compound	system	theory	remark	infrared intensity (per cell, field normal to the surface) [km/mol]
low-cristobalite SiO₂(101) (single-silanol coverage: 4.9 nm⁻²)	band of the Si-O stretch of OH bonded to Si (mixed with the motion of the slab's own bonds; the lower in wavenumber of 2 such; one mode per cell) at the reacting site before the step O-HfCl3* + H2O → O-HfCl2(OH)* + HCl (earlier: HfCl4 binds at O-H and loses Cl as HCl), cell area 1.6 nm²	r2SCAN+rVV10	not checked against measurements	30